DFT results

DFT (r2SCAN) gives the (103) surface of ZrCuSiP (space group P4/nmm) a surface energy γ of 1.67 J m-2.